First-principles data

Crystal & Symmetry & Case & Method & Result \\
\hline
MgGeN$_2$ & R$\bar{3}$m & - & HSE06 & cell volume per atom 9 Å^3/atom \\
Hf$_2$SnBiSb$_2$ & Cm & - & r²SCAN & cell volume per atom 25 Å^3/atom \\
HfAuIn & F$\bar{4}$3m & - & LAK & cell volume per atom 23 Å^3/atom \\
Sr$_2$Sn & Fm$\bar{3}$m & at the lattice parameters of Sr$_2$Ge & DD-RSH-CAM & theoretical smallest direct gap 0.728 eV \\